MnYCsBr₆ (space group P312) / r²SCAN+U+rVV10 / magnetisation 0.17 T
PuCsS₂ (space group R3̄m) / r²SCAN+rVV10 / magnetisation 0.48 T
PuIn₂MnO₈ (space group Cmmm) / DFT (r2SCAN) / magnetisation 0.40 T
YRb₃F₇ (space group Cm) / DFT (r2SCAN) / magnetisation 0.053 T
FePd4Ag (space group Pmmm) / DFT (r2SCAN) / magnetisation 0.55 T / spin polarisation at Fermi level -48 %
AuY₂B₂ (space group Cmmm) / DFT (r2SCAN) / magnetisation 0.037 T / spin polarisation at Fermi level -2 %
Bi₂CoSc₅ (space group Pbam) / DFT (r2SCAN) / magnetisation 0.003 T / spin polarisation at Fermi level -22 %
FeCrVSi (space group F4̄3m) / DFT (r2SCAN) / magnetisation 0.26 T / spin polarisation at Fermi level -100 %
Ga₂Cu₅Fe (space group P4/mmm) / DFT (r2SCAN) / magnetisation 0.31 T / spin polarisation at Fermi level -22 %
Al₉Co₈Ti₁₃ (space group R3m) / DFT (r2SCAN) / magnetisation 0.053 T / spin polarisation at Fermi level -2 %
K2TlCeCl6 (space group P21/c) / r²SCAN+U / magnetisation 0.035 T
PuCsGeS₄ (space group P1̄) / r²SCAN+rVV10 / magnetisation 0.30 T
Fe3Zn4 (space group I4/mmm) / DFT (r2SCAN) / magnetisation 1.04 T / spin polarisation at Fermi level -16 %
Lu5Tc2O12 (space group C2/m) / DFT (r2SCAN) / magnetisation 0.049 T
TiCrSe₃ (space group P2₁/m) / DFT (r2SCAN) / magnetisation 0.45 T / spin polarisation at Fermi level 100 %
VCs₄Cl₆ (space group P4/mnc) / r²SCAN+U+rVV10 / magnetisation 0.090 T